Computed values

[SG4] MgPb4SSe4 (I4/m, tetragonal), +1% (001) biaxial strain: volume = 27 Å³ per atom
[LDA+U] K5CoSeO2 (P4/mmm): calculated band gap = 1.3 eV
[r2SCAN] WRu4NiAl2 (R-3m, rhombohedral), +1.2% (10-10) biaxial strain: volume = 14 Å³ per atom
[PBEsol+D3(BJ)] GaSe (F-43m): energy of formation = -0.1 eV per atom [lab value: GaSe (phase not stated): formation enthalpy -38.5 kcal/mol (298 K)]
[PBEsol] CsLuZnF6 (P312, trigonal): elastic constant C33 = 33.94 GPa, elastic constant C44 = 10.97 GPa, Poisson's ratio (Hill average) = 0.331, longitudinal speed of sound in a polycrystal = 3.228 km/s, transverse speed of sound in a polycrystal = 1.623 km/s, elastic Debye temperature = 201.3 K
[PBEsol+DMFT] ZnMn2CrO6 (R3), +1.5% biaxial strain in the (0001) plane: largest lasting moment of a d shell in the paramagnet = 3.781 μB, largest instantaneous moment of a d shell = 3.886 μB
[PET-MAD-S 1.6 (machine-learned potential)] In4BiSe3 (I4/mmm, tetragonal): volume = 27 Å³ per atom
[PBEsol+DMFT] Co3N (tricobalt nitride) (P6_322, hexagonal), -0.8% (10-10) biaxial strain: calculated band gap = 0.0 eV
[r²SCAN+rVV10] Mo3VS2Se6 (P3m1, trigonal), at the lattice parameters of Hf3VS2Se6: density of states within about 0.4 eV of the Fermi level = 0.746 states/eV per atom, spin polarisation near the Fermi level = 19.13 %, largest spin moment on one atom = 1.523 μB
[r2SCAN] IrCu7 (P-6m2, hexagonal): density of states within about 0.2 eV of the Fermi level = 0.407 states/eV per atom
[HSE06] Cd6S2Se3Te (Cm, monoclinic), -0.8% (001) biaxial strain: calculated smallest direct gap = 1.222 eV, energy relative to the unstrained cell = 0.740 meV/atom, mean in-plane stress, positive in tension = -0.512 GPa
[HSE12s] Fe5Ni6Sn (C2/m, monoclinic): density of states within about 0.4 eV of the Fermi level = 0.281 states/eV per atom, spin polarisation near the Fermi level = -22.81 %, largest spin moment on one atom = 3.534 μB
[HSE06] WCo3Si5 (I-4m2, tetragonal), +0.8% (001) biaxial strain: density of states within about 0.2 eV of the Fermi level = 0.199 states/eV per atom, energy relative to the unstrained cell = 1.933 meV/atom, mean in-plane stress, positive in tension = 2.559 GPa
[PBEsol] BaMg2P2O8 (P-3), -1% biaxial strain in the (0001) plane: energy relative to the unstrained cell = 1.244 meV/atom, mean in-plane stress, positive in tension = -1.118 GPa
[PBEsol] ordered Cu5Al0.5In0.5 (P-62m, hexagonal), +2% biaxial (0001) strain at constant perpendicular cell length: calculated band gap = 0.0 eV
[PET-OMat-S (machine-learned potential)] TiPd2NiGe2 (P-4m2, tetragonal) (remark: without LO-TO splitting): top optical phonon = 289 cm⁻¹